Compound; Case; Functional; Remark; Log10 of the uptake rate on W(110) over that on Si3N4 (150 °C); Log10 of the uptake rate on W(110) over that on Si3N4 (250 °C); Log10 of the uptake rate on W(110) over that on Si3N4 (350 °C)
clean W(110) vs. a-Si3N4 bearing 4.3 NH2/nm² and 4.3 NH/nm²; "initial uptake of dicarbonyl(methylcyclopentadienyl)(nitrosyl)molybdenum after the inhibitor (dimethylamino)trimethylsilane (100 Pa; a full layer wherever it stays), precursor at 10 Pa"; transition-state theory on r2SCAN+rVV10 (no better than guessing on published processes); "this method missed its lab check on sticking probabilities; first steps on ideal surfaces, not a film's selectivity; one patch of a glass that a learned potential made; the slab has a lower form; this approach missed its lab check on selectivity; uptake on W(110) is rough"; 4.8; 3.8; 3.2